Calculations on the reaction (Cp)* → cyclo[CCHCHCHCH]* + H* on Si-terminated C49-TiSi2(021) (axes a < c < b) with r2SCAN+rVV10//rev-vdW-DF2 (remark: the same calculation in rev-vdW-DF2 missed its lab check) yield an activation energy from the adsorbed reactant of 0.94 eV.
Calculations on the reaction MoCp2* → Mo(Cp)* + (Cp)* on Mo(110) with r2SCAN+rVV10//rev-vdW-DF2 (remark: the same calculation in rev-vdW-DF2 missed its lab check) yield an activation energy from the adsorbed reactant of 0.48 eV.
With optB88-vdW//rev-vdW-DF2, we obtain for *Al(CH$_{3}$)Cl$_{2}$ → *Al(CH$_{3}$)Cl + *Cl on the Al/Ir-terminated IrAl(110) facet (remark: the same calculation in rev-vdW-DF2 missed its lab check) an activation energy from the adsorbed reactant of 0.31 eV and a transition-state energy relative to the gas-phase reactant of -1.63 eV.
With RPBE//rev-vdW-DF2, we obtain for H–N bond cleavage in adsorbed NH, leaving H* and N*, on Al$_{3}$Sc(111) with mixed Al/Sc termination an activation energy from the adsorbed reactant of 1.78 eV.